Simulation summary

formula, space group, method, calculated least direct gap [eV]
BaCoO2, Cmcm, r2SCAN, 0.90
SiTeS, "P2_1/c, #14", r2SCAN, 2.39